At the r²SCAN level, Ca2Pd4ZnSb3 in P-4m2 shows an unsigned quadrupole coupling constant (QCC) of Zn of 6.63 MHz and a highest-frequency Zn NQR line of 1.99 MHz.

According to r²SCAN, intermetallic Sr₂Mg₃Pd₂ in #12 has an unsigned quadrupole coupling constant (QCC) of Pd of 91.5 MHz and a highest-frequency Pd NQR line of 24.6 MHz.

At the r²SCAN level, intermetallic SrAu₃Al₂ in #62 shows an unsigned quadrupole coupling constant (QCC) of Al of 3.91 MHz and a highest-frequency Al NQR line of 1.07 MHz.

At the r²SCAN level, intermetallic La₂CoAu in #166 shows an unsigned quadrupole coupling constant (QCC) of Co of 10.4 MHz and a highest-frequency Co NQR line of 2.23 MHz.

At the r²SCAN level, zinc indium tin sulfide (ZnInSnS₄) in #74 shows an unsigned quadrupole coupling constant (QCC) of In of 21.1 MHz, a highest-frequency In NQR line of 3.36 MHz, a principal EFG component Vzz at the Sn site of 0.67 ×10²¹ V/m² and a ηQ(Sn) of 0.05.

At the r2SCAN+rVV10 level, RbOsH2Cl8 in P-1 shows an unsigned quadrupole coupling constant (QCC) of H of 0.149 MHz and a highest-frequency H NQR line of 0.112 MHz.

According to r2SCAN+rVV10, Rb2ReOCl5 in I4mm has an unsigned quadrupole coupling constant (QCC) of Re of 1077 MHz, a highest-frequency Re NQR line of 323 MHz, a principal EFG component Vzz at the O site of -6.79 ×10²¹ V/m², a ηQ(O) of 0.00, an unsigned quadrupole coupling constant (QCC) of O of 4.20 MHz and a highest-frequency O NQR line of 1.26 MHz.

According to r²SCAN, barium strontium aluminum germanide (Ba₂Sr₃Al₅Ge) in #187 has an unsigned quadrupole coupling constant (QCC) of Ge of 9.84 MHz and a highest-frequency Ge NQR line of 1.64 MHz.

According to r2SCAN+rVV10, barium bismuth iron sulfide (Ba₂BiFeS₅) in #62 has an unsigned quadrupole coupling constant (QCC) of Bi of 433 MHz, a highest-frequency Bi NQR line of 72.0 MHz, a principal EFG component Vzz at the Fe site of -3.35 ×10²¹ V/m² and a ηQ(Fe) of 0.82.

At the r²SCAN level, cesium rubidium beryllium fluoride (CsRbBeF₄) in #11 shows an unsigned quadrupole coupling constant (QCC) of Rb of 11.2 MHz, a highest-frequency Rb NQR line of 5.61 MHz, a principal EFG component Vzz at the Be site of 0.107 ×10²¹ V/m², a ηQ(Be) of 0.26, an unsigned quadrupole coupling constant (QCC) of Be of 0.136 MHz and a highest-frequency Be NQR line of 0.069 MHz.

According to r2SCAN+rVV10, Rb₄AuOBr in #107 has an unsigned quadrupole coupling constant (QCC) of Br of 19.9 MHz and a highest-frequency Br NQR line of 9.97 MHz.

At the r²SCAN level, intermetallic MgZrCu in #107 shows an unsigned quadrupole coupling constant (QCC) of Zr of 2.49 MHz, a highest-frequency Zr NQR line of 0.747 MHz, a principal EFG component Vzz at the Cu site of -0.87 ×10²¹ V/m², a ηQ(Cu) of 0.00, an unsigned quadrupole coupling constant (QCC) of Cu of 4.61 MHz and a highest-frequency Cu NQR line of 2.30 MHz.

At the r²SCAN level, lanthanum bismuth oxide (La₂Bi₂O₇) in #227 shows an unsigned quadrupole coupling constant (QCC) of Bi of 193 MHz and a highest-frequency Bi NQR line of 32.2 MHz.

According to r2SCAN+U, barium uranium molybdenum oxide (BaUMoO₆) in #15 has an unsigned quadrupole coupling constant (QCC) of Mo of 5.27 MHz and a highest-frequency Mo NQR line of 1.58 MHz.

At the r²SCAN level, intermetallic Sr₂Ag₃GaAl₄ in #115 shows an unsigned quadrupole coupling constant (QCC) of Ga of 17.6 MHz and a highest-frequency Ga NQR line of 8.80 MHz.

According to r2SCAN+rVV10, rubidium europium chloride (Rb₂EuCl₄) in #139 has an unsigned quadrupole coupling constant (QCC) of Eu of 58.5 MHz and a highest-frequency Eu NQR line of 17.5 MHz.

According to r2SCAN+rVV10, C7H7ClN2S in P-1 has an unsigned quadrupole coupling constant (QCC) of Cl of 68.3 MHz and a highest-frequency Cl NQR line of 34.2 MHz.

At the r2SCAN+rVV10 level, intermetallic K₂CaZnBi₂ in #72 shows an unsigned quadrupole coupling constant (QCC) of Ca of 1.91 MHz, a highest-frequency Ca NQR line of 0.402 MHz, a principal EFG component Vzz at the Zn site of -1.25 ×10²¹ V/m², a ηQ(Zn) of 0.43, an unsigned quadrupole coupling constant (QCC) of Zn of 3.69 MHz and a highest-frequency Zn NQR line of 1.07 MHz.

At the r²SCAN level, zirconium cobalt germanide (ZrCoGe) in #62 shows an unsigned quadrupole coupling constant (QCC) of Co of 41.9 MHz, a highest-frequency Co NQR line of 8.14 MHz, a principal EFG component Vzz at the Ge site of 2.98 ×10²¹ V/m², a ηQ(Ge) of 0.90, an unsigned quadrupole coupling constant (QCC) of Ge of 14.1 MHz and a highest-frequency Ge NQR line of 2.19 MHz.

At the r²SCAN level, calcium scandium palladium germanide (CaSc₂Pd₄Ge₄) in #71 shows an unsigned quadrupole coupling constant (QCC) of Sc of 4.96 MHz, a highest-frequency Sc NQR line of 0.953 MHz, a principal EFG component Vzz at the Pd site of -3.58 ×10²¹ V/m², a ηQ(Pd) of 0.06, an unsigned quadrupole coupling constant (QCC) of Pd of 57.1 MHz and a highest-frequency Pd NQR line of 17.1 MHz.

At the r2SCAN+U level, BaSr2Cu3O6 in P4/mmm shows an unsigned quadrupole coupling constant (QCC) of Sr of 26.5 MHz and a highest-frequency Sr NQR line of 4.42 MHz.

At the r²SCAN level, lithium osmium oxide (Li₆OsO₆) in #148 shows an unsigned quadrupole coupling constant (QCC) of O of 4.13 MHz and a highest-frequency O NQR line of 1.22 MHz.

According to r²SCAN, ordered Hf₁.₅Zr₁.₅Al in #155 has an unsigned quadrupole coupling constant (QCC) of Zr of 54.6 MHz, a highest-frequency Zr NQR line of 16.4 MHz and a principal EFG component Vzz at the Al site of -0.02 ×10²¹ V/m².

At the r²SCAN level, lanthanum nickel palladium antimonide (La₂Ni₃PdSb₄) in #115 shows an unsigned quadrupole coupling constant (QCC) of Pd of 9.92 MHz and a highest-frequency Pd NQR line of 2.98 MHz.